Simulation summary

## HgCdS2 (Pna21), (100) surface, ending in HgCdS2 over HgCdS2
r2SCAN+rVV10 results
average surface stress (f_xx + f_yy)/2 (positive in tension): 0.1 N/m

## C-type La2O3, (201) slab, terminated by O (out of 3 O), with La, La, 2 O, 2 O (out of 3 O) and O beneath
r2SCAN results
E_SS − E_V (filled surface states): 0.43 eV
depth of empty surface states below the conduction band minimum: 0.90 eV
average surface stress (f_xx + f_yy)/2 (positive in tension): -0.4 N/m